Simulation summary

compound, space group, case, functional, remark, result
NiO2F, C2221, "(110) surface, 11.9 Å film", PBEsol, -, magnetization M 0.15 μB per atom
Ba₂Ag₃InAl₄, "P-4m2, No. 115", "neutral barium-site vacancy, 30-atom cell", HSE06, -, average DOS within approximately ±0.4 eV of the Fermi level 0.469 states/eV per atom
HfSnS₄, "P2₁/m, No. 11", "two-dimensional structure, 2 layers", r2SCAN+D3(BJ), -, IP 6.91 eV
Sr₃Mg₂Al₄, "C2/m, No. 12", "(010) surface plane, 9.6 Å film", HISS, -, work function φ 3.26 eV
Mg₃Cd₂Zn₂O₇, "Cm, No. 8", "zinc-site nickel (site 1 of 2), 1 in 6", DD-RSH-CAM, doubtful, theoretical largest energy gap near the Fermi level 3.739 eV
Ca₂Pt₃PdSi₄, "C222, No. 21", -, SCAN+rVV10, -, average DOS within approximately ±0.4 eV of the Fermi level 0.389 states/eV per atom
Sr₂Pd₄P₃Sb, "P-4m2, No. 115", -, r2SCAN+SOC, -, average DOS within approximately ±0.4 eV of the Fermi level 0.463 states/eV per atom
Cs₂IrClBr₅, "I4mm, No. 107", "iridium-site antimony, 1 in 4", LDA, -, average DOS within approximately ±0.4 eV of the Fermi level 0.648 states/eV per atom; spin polarization ratio near the Fermi energy -14.29 %; net spin magnetic moment per cell 2.009 Bohr magnetons; maximum atom-resolved spin moment 0.403 Bohr magnetons
In2GaAl2P3Sb2, C2, -, PBEsol, -, average electron effective mass 0.08 m0
NiAs-type TiSe, "P6₃/mmc, No. 194", -, BEEF-vdW, -, average DOS within approximately ±0.4 eV of the Fermi level 0.727 states/eV per atom
ZrTiS₄, -, "zirconium-site hafnium in a sheet, 1 in 6", HSE06, -, IP 6.75 eV
Ti3Ni5, P4/mmm, "(110) surface, 10.8 Å film", WC, -, work function φ 3.89 eV